Calculated properties

| Formula | Symmetry | Functional | Total magnetic moment per atom [μ_B/atom] |
|---|---|---|---|
| AcCBr | C2/m, #12 | r²SCAN+D4 | 0.00 |
| LiBi2Te4 | R-3m, #166 | r²SCAN | 0.00 |
| Sr4PtAl6O12 | I-43m, #217 | r²SCAN | 0.00 |
| CsAuAs4O6 | P6/mmm, #191 | vdW-DF3-opt2 | 0.00 |